According to r2SCAN on r2SCAN+rVV10 geometries, a surface Mo atom (bonded to 10 Mo, and to O of the adsorbate; 0.1 Å above the adsorbate-free surface's top heavy atom) beside intact adsorbed SiMe3(OMe) on uncovered (110) face of molybdenum (adsorbate coverage of 0.89 per nm²) has an atoms-in-molecules (AIM) charge on Mo in the ground state of 0.17 e and a Bader charge on core-ionised Mo, counting the hole's positive charge of -0.25 e. At the LAK on r2SCAN geometries level, an H atom (of a hydroxyl; nearest O at 0.973 and 2.28 Å; its O has Ga at 2.02 Å (which has 5 O), Zn at 2.19 Å (5 O), In at 2.34 Å (4 O)) at interstitial H (charge -1; as a hydroxyl; nearest metals Zn at 2.6 Å, Ga at 2.6 Å, In at 2.8 Å, Ga at 2.9 Å and Zn at 3.3 Å) in amorphous In-Ga-Zn oxide (In:Ga:Zn = 3:2:1) (remark: such values missed their lab check, which had only other elements; a learned potential made the glass; metals trap two of the electrons, and in HSE06 such forms are almost never as stable as charge +1; includes a lasting rearrangement of the glass) shows a C_Q(²H) of 0.278 MHz and an electric field gradient asymmetry parameter of 0.01. At the ωB97X-D3(BJ) level, the gas-phase formation of TiClI3 and SiH2ClI from TiI4 and SiH2Cl2 via ligand exchange shows a r(Ti–Cl) for the bond formed in the first product of 2.15 angstrom, a Mayer bond order (MBO) of the newly formed Ti–Cl bond in the first product of 1.23, a net atomic charge of Ti in the first product by Hirshfeld partitioning of 0.23 e, a length of the new silicon–iodine bond in the second reaction product of 2.41 angstrom, a Mayer bond order of the second product's new silicon–iodine bond of 1.18 and a q_Hirshfeld(Si) in product 2 of 0.30 e. According to transition-state theory with Eckart tunneling on PW6B95-D3(BJ)//ωB97X-D3(BJ), the gas-phase reaction IrF6 + CH3OH → Ir(CH3O)F5 + HF (remark: the same calculation in ωB97M-V missed its lab check on rates; strong spin-orbit coupling is left out) has a log₁₀ of the second-order rate constant (cm³ molecule⁻¹ s⁻¹) in the infinite-pressure limit at 100 °C of -24.5, a log₁₀ of the second-order rate constant (cm³ molecule⁻¹ s⁻¹) in the infinite-pressure limit at 200 °C of -21.8, a log₁₀ of the second-order rate constant (cm³ molecule⁻¹ s⁻¹) in the infinite-pressure limit at 300 °C of -20.0 and a log₁₀ of the second-order rate constant (cm³ molecule⁻¹ s⁻¹) in the infinite-pressure limit at 400 °C of -18.8. According to B2GP-PLYP-D3(BJ)//ωB97X-D3(BJ), the gas-phase dissociative ionization e⁻ + ZrMeCl2 → ZrMeCl + Cl⁺ + 2 e⁻ (remark: not checked against measurements; a ground state's spin is unsure) has a thermodynamic threshold energy at 0 K of 18.31 eV. According to r²SCAN, a pair made of an O vacancy defect and a H interstitial defect in alpha-quartz O2Si (charge +1, atom: O with 3 Si at 1.77 to 1.82 Å, 1.8 Å from the defect) has a QTAIM atomic charge of O in the ground state of -1.65 e and a change in O Bader charge relative to the perfect crystal of -0.03 e. At the HSE06-D3(BJ)//r2SCAN+rVV10 level, (cyclopentadienyl)tris(dimethylamido)hafnium adsorbed on amorphous Ta2O5 with 4.7 OH per 100 Å² of surface (1.27 nm² supercell) (remark: not checked against measurements; one patch of a glass that a learned potential made; the slab has a lower form) shows a molecular E_ads, negative for exothermic adsorption of -2.10 eV. At the transition-state theory on optB88-vdW//r2SCAN+rVV10 level, the reaction TaCl5 → TaCl4* + Cl* at a full inhibitor layer of butanethiol (bound by BuSH → C4H9* + S* + ½ H2; 2.7 per nm²), less one molecule per cell, on clean (110) facet of W (surface cell area 1.48 nm², p = 10 Pa) (remark: not checked against measurements; an unconfirmed saddle; the inhibitors move aside, over an unknown barrier; the product can fall back, so it assumes a further step that takes 1 s; with estimated vibrations) shows a log10 of net reaction events per site per second at 250 °C, disregarding competing reactions of -2.9, a log10 of net reaction events per site per second at 400 °C, disregarding competing reactions of -2.2 and a log10 of net reaction events per site per second at 550 °C, disregarding competing reactions of -1.8. At the rev-vdW-DF2//r2SCAN+rVV10 level, the etch reaction MgCl2(s) + 2 H(Me2amd)(g) → Mg(Me2amd)2(g) + 2 HCl(g) (Me2amd = N,N'-dimethylacetamidinate) of bulk MgCl2 (R-3m) (remark: only r2SCAN+rVV10 has a lab check's verdict) shows a ΔE_overall per atom removed of 2.97 eV. According to r2SCAN+rVV10, a 3-atom molybdenum cluster supported on hydroxylated α-Al2O3(0001) bearing 15.3 bridging OH per square nanometre (minimum-energy configuration found, non-reacted with the surface) (remark: this method missed its lab check; rests on an intact structure that is metastable against reacting with the surface) has an energy gain per atom on clustering of isolated adatoms (positive if clustering is favourable) of 1.57 eV and a detachment energy of one atom to an isolated adatom of 1.82 eV. At the ωB97M(2)//PBE0-D3(BJ) level, the gas-phase reaction GaMe2(OEt) → GaMe2 + OEt (remark: not checked against measurements) shows an enthalpy of bond dissociation at 298 K of 404.8 kJ/mol. According to LAK + Boltzmann transport with a constant mean free path, Lu5Tl3 (P63/mcm) (r2SCAN structure) (remark: not checked against measurements) has a three-axis average of the transverse orbital MR at a field-mean free path product of 100 T nm of 4.9 %, a three-axis average of the transverse orbital MR at a field-mean free path product of 1000 T nm of 110 %, a longitudinal Lorentz-force magnetoresistance Δρ/ρ0 (three-axis mean, B × mean free path = 100 T nm) of 2.0 % and a longitudinal Lorentz-force magnetoresistance Δρ/ρ0 (three-axis mean, B × mean free path = 1000 T nm) of 30 %. According to r²SCAN, interstitially incorporated Ru in amorphous AlN (net charge +2, mean of per-cell minimum-energy sites) (remark: this method missed its lab check; a learned potential made the glass) has a nearest-neighbor distance of Ru of 1.96 angstrom. At the r²SCAN level, heavily calcium-doped ZnO (P63mc, 6.25% of the zinc replaced, 2.6×10²¹ dopant atoms/cm³) (regularly spaced neutral dopants, constrained to the pristine r2SCAN cell, no SO coupling) (remark: not checked against measurements) shows a computed energy gap of the pure host crystal of 1.232 eV and a computed doped-supercell band gap (filled to empty bands, sampled k-points) of 1.402 eV. At the HSE06 on r2SCAN geometries level, an O atom (bonded to 3 Ga; 3.46 Å from the defect) at an O vacancy (charge 0; the missing O was bonded to 4 Ga; nearest metals Ga at 1.5 Å, Ga at 1.8 Å, Ga at 2.3 Å, Ga at 2.3 Å and Ga at 3.4 Å) in non-crystalline Ga2O3 (remark: such values missed their lab check; a learned potential made the glass) shows a C_Q (e²qQ/h) of ¹⁷O of 5.57 MHz. At the RPBE ΔSCF on r2SCAN+rVV10 geometries level, an O atom (bonded to 3 Ir of the surface) of adsorbed atomic O on Ir(111), with a quarter layer of O in fcc hollows (2×2) (coverage 0.98 per nm²) (remark: not checked against measurements) shows an O 1s binding energy shift relative to O bonded to 2 H in gas-phase H2O, with the work function of the adsorbate-free surface added of -4.20 eV.